According to CAM-B3LYP, Mo substituting for Nb in KNaLaNbO5 in P4/nmm (1 in 4) (remark: doubtful) has a calculated largest eigenvalue gap in the neighborhood of the Fermi level of 5.677 eV.